First-principles data

| compound | symmetry | system | method | remark | Fermi-contact hyperfine coupling a for silicon-29 [MHz] | anisotropic HF interaction constant b for ²⁹Si (defined by A∥ = a + 2b) [MHz] |
|---|---|---|---|---|---|---|
| 4H-SiC | - | silicon antisite on the carbon site neighboring silicon-site vanadium, 4H polytype, charge -1, spin 1, on the quasi-cubic site of C and the quasi-cubic site of Si, about C3v symmetry, nucleus: Si with 3 Si at 2.17 to 2.18 Å and 1 V at 2.28 Å, part of the defect, 2.28 Å from the atom with the most spin | r2SCAN on HSE06 geometries | the isotropic part lacks core polarization | 31.2 | -0.64 |
| Si-I | - | cobalt at an interstitial site, charge 0, spin 1/2, about D3d symmetry, nucleus: Si with 4 Si at 2.35 to 2.36 Å, 3.55 Å from the atom with the most spin, mean of 6 alike | HSE06 | not HSE06's ground state; the isotropic part lacks core polarization | -1.72 | -0.61 |
| zinc-blende SiGe | F-43m | Ga on Si's site next to a vacancy of Si, an ordered alloy, charge 0, spin 1/2, about C1 symmetry, nucleus: Si with 4 Ge at 2.39 to 2.43 Å, 5.95 Å from the atom with the most spin | PBEsol on HSE06 geometries | the isotropic part lacks core polarization | -19.8 | -4.73 |